Formula & Functional & Remark & Result \\
\hline
2D heterostructure WTeS/PdSe$_2$ & HSE06 with r²SCAN's spin-orbit shift & - & theoretical band gap of PdSe$_2$ 2.25 eV; theoretical band gap of WTeS 1.65 eV \\
2D heterostructure PdSe$_2$/ZrS$_2$ & HSE06 with r²SCAN's spin-orbit shift & - & theoretical band gap of ZrS$_2$ 1.98 eV; theoretical band gap of PdSe$_2$ 2.25 eV \\
2D heterostructure PbFI/BiTeCl & HSE06 with r²SCAN's spin-orbit shift & - & theoretical band gap of BiTeCl 1.54 eV; theoretical band gap of PbFI 2.77 eV \\
2D heterostructure In2Se3-tet/SiH & HSE06 with r²SCAN's spin-orbit shift & - & theoretical band gap of SiH 2.91 eV; theoretical band gap of In$_2$Se$_3$-tet 1.50 eV \\
2D heterostructure MoO$_3$/ZrNCl & HSE06 with r²SCAN's spin-orbit shift & unreliable, as it has next to no gap & theoretical band gap of ZrNCl 2.88 eV; theoretical band gap of MoO$_3$ 3.04 eV \\
2D heterostructure SnS/GaS & HSE06 with r²SCAN's spin-orbit shift & - & theoretical band gap of GaS 3.30 eV; theoretical band gap of SnS 2.13 eV \\
2D heterostructure MoO$_3$/InSe & HSE06 with r²SCAN's spin-orbit shift & unreliable, as it has next to no gap & theoretical band gap of InSe 2.39 eV; theoretical band gap of MoO$_3$ 3.04 eV \\
2D heterostructure PdS$_2$/PtTe$_2$ & HSE06 with r²SCAN's spin-orbit shift & - & theoretical band gap of PtTe$_2$ 0.646 eV; theoretical band gap of PdS$_2$ 2.21 eV \\
2D heterostructure PtO$_2$/HfNBr & HSE06 with r²SCAN's spin-orbit shift & - & theoretical band gap of HfNBr 2.97 eV; theoretical band gap of PtO$_2$ 3.43 eV \\
2D heterostructure PtSeS/Mo$_{0.5}$W$_{0.5}$Se$_2$ & HSE06 with r²SCAN's spin-orbit shift & - & theoretical band gap of Mo$_{0.5}$W$_{0.5}$Se$_2$ 1.76 eV; theoretical band gap of PtSeS 2.11 eV \\